First-principles data

## NaBiSeTe (R3m, No. 160)
PET-MAD-S 1.6 (machine-learned potential) results
stiffness matrix element C44: 18.02 GPa
Poisson's ratio ν_H in the Hill approximation: 0.259
longitudinal sound speed in the polycrystalline material: 3.067 km s⁻¹
v_t (polycrystal): 1.750 km s⁻¹
Θ_D (elastic): 186.3 K

## RhCo4 (R-3m)
PET-OMat-S (machine-learned potential) results
stiffness matrix element C44: 87.27 GPa